Within PET-OMat-S (machine-learned potential), Ga8CuLu2 (P4/mmm, #123) is found to have an average volume per atom of 18.3 Å³/atom.